- LiAg4 [Immm]: DFT (r2SCAN) D_calc 8.667 g/cc, average nearest-neighbor distance ⟨dNN⟩ 2.819 Å, unit-cell parameter a 2.887 Å, unit-cell edge length b 4.066 Å, lattice constant c 14.31 Å, avg. NN distance at the Li site (12 neighbors) 2.859 Å
- SrCuS2 [P4/mmm]: DFT (r2SCAN) D_calc 4.083 g/cc, average nearest-neighbor distance ⟨dNN⟩ 2.519 Å, unit-cell parameter a 4.663 Å, lattice constant c 4.027 Å, avg. NN distance at the S site (2 neighbors) 2.331 Å
- Ca4Te3S [Pm-3m]: SCAN ΔEf -1.92 eV atom⁻¹
- V3Pd2Pt [P4/mmm], +1.6% uniaxial strain along [110]: hybrid DFT (HSE06) mean atomic volume 13.8 Å^3/atom